Within HISS, rhombohedral ordered Ga0.8Al0.2As0.6Sb0.4 (R3m, no. 160) is found to have an effective mass of electrons of 0.08 m_e.
trigonal NaCaScF6 (P3, no. 143) was studied in vdW-DF-cx (remark: doubtful), where its effective mass of electrons equals 5.26 m_e.
orthorhombic BaIn2Se2Te2 (Cccm, no. 66) was studied in r2SCAN+D3(BJ)-ATM, where its effective mass of electrons equals 0.36 m_e.
Mg4GeS5 (I4) was studied in r2SCAN meta-GGA (remark: doubtful), where its effective mass of electrons equals 0.22 m_e.
Within r2SCAN+SOC, tetragonal NaHgPS4 (I-4, no. 82) is found to have an effective mass of electrons of 0.49 m_e.
Within r2SCAN+D3(BJ)-ATM, monoclinic AlNbO4 (P2/c, no. 13) is found to have an effective mass of electrons of 1.44 m_e.
rhombohedral PtPbF6 (R-3, no. 148) was studied in GGA-PBEsol, where its effective mass of electrons equals 1.10 m_e.
Within GGA-PBEsol, rhombohedral Y2ScAlO6 (R-3, no. 148) (remark: doubtful: two programs disagree under PBEsol) is found to have an effective mass of electrons of 0.84 m_e.
Within GGA-PBEsol, NaGeP (P63mc) is found to have an effective mass of electrons of 0.26 m_e.
orthorhombic KCaI2Br (Cmcm, no. 63) was studied in vdW-DF-C09, where its effective mass of electrons equals 0.62 m_e.
BaAl2Se4 (I4/m) was studied in r2SCAN meta-GGA, where its effective mass of electrons equals 0.51 m_e.
Within DFT-LDA, tetragonal Sr2Zn2OSe2F2 (I4/mmm, no. 139) is found to have an effective mass of electrons of 0.34 m_e.
trigonal LuAlWO6 (P312, no. 149) was studied in r2SCAN meta-GGA, where its effective mass of electrons equals 1.20 m_e.
NaLiSO4 (I-4) was studied in DFT-LDA, where its effective mass of electrons equals 0.59 m_e.
orthorhombic InGa5NPAs4 (Pmm2, no. 25) was studied in HSE06 hybrid DFT, where its effective mass of electrons equals 0.07 m_e.
hexagonal SrAl2As2 (P63/mmc, no. 194) was studied in TASK, where its effective mass of electrons equals 0.32 m_e.